DFT results

## rhombohedral LiAgPb2Br6 in R3
DFT (r2SCAN) results
average volume per atom: 31 A^3/atom

## trigonal Y2LuAuZn2 in P-3m1
DFT-PBEsol results
elastic stiffness c33: 133.7 GPa
elastic stiffness c44: 32.74 GPa
Poisson's ratio (Hill): 0.308
longitudinal sound velocity v_l (polycrystalline): 3.796 km s⁻¹
aggregate shear-wave velocity V_S: 1.998 km s⁻¹
Debye characteristic temperature from elastic data: 239.2 K

## trigonal Mo3Se4Te2 in P-3m1
rVV10 results
elastic stiffness c33: 44.93 GPa
elastic stiffness c44: 2.71 GPa
Poisson's ratio (Hill): 0.320

## rhombohedral Mg3ZnS2Te2 in R3m
PET-OMat-S (machine-learned potential) results
ΔE_f: -1.0 eV atom⁻¹

## triclinic Al2Ti4O11 in P-1
DFT-PBEsol results
remark: doubtful: it includes the strain energy of another functional's geometry
ΔE_f: -2.9 eV atom⁻¹

## SnGeSi in P3m1, -2% biaxial strain in the (0001) plane
DFT (r2SCAN) results
remark: without LO-TO splitting
highest optical phonon frequency at Γ: 460 cm-1

## trigonal ScGa3Al4N8 in P3m1
DFT-PBEsol results
average volume per atom: 11 A^3/atom

## rhombohedral Ca2Pd3Ag in R-3m
hybrid DFT (HSE06) results
lowest optical phonon frequency at Γ (imaginary shown as negative): 47.96 cm-1

## tetragonal iridium oxide in P4_2/mnm, [001] axis strained by +3%, remaining dimensions unchanged
hybrid DFT (HSE06) results
density of electronic states g(E) within roughly 0.2 eV on either side of the Fermi level: 0.405 states/eV per atom

## CaCu2In in Fm-3m
DFT-PBEsol results
ΔE_f: -0.1 eV atom⁻¹

## rhombohedral AlSiTe in R-3m, [1-100]–[0001] shear strain: +3%
hybrid DFT (HSE06) results
calculated electronic band gap: 1.4 eV

## Ga4P3N in Cm
BLYP results
remark: doubtful: it includes the strain energy of another functional's geometry
formation energy referenced to the P63mc phases of GaN and GaP: 166.7 meV per atom

## monoclinic Na2YSbO4 in P2/m
SevenNet-l3i5 (machine-learned potential) results
remark: without LO-TO splitting
highest optical phonon frequency at Γ: 469 cm-1

## Mg4SSe2Te in R3m
HISS+SOC results
calculated minimum direct band gap: 2.417 eV
m_h* (harmonic average over directions): 0.449 mₑ

## rhombohedral GeSn2S6 in R-3
r2SCAN+D3(BJ) results
effective mass of electrons: 0.43 mₑ

## rhombohedral AuNO3 in R-3c
DFT-PBEsol results
lowest optical phonon frequency at Γ (imaginary shown as negative): -71.44 cm-1